DFT results

Formula	Case	Theory	Remark	Thermodynamic charge-state transition energy (+2/+1) from the valence band top of In0.5Ga0.5P [eV]	(+2/+1) charge transition level below the CBM of In0.5Ga0.5P [eV]
near-interface V_As in a pseudomorphic In0.5Ga0.5P/GaAs(001) heterostructure	4.9 Å from interface 1 on the GaAs side, site with 4 Ga neighbors	hybrid DFT (HSE06)	one site in one model; one charge is only metastable; this method missed its lab check	0.10	1.66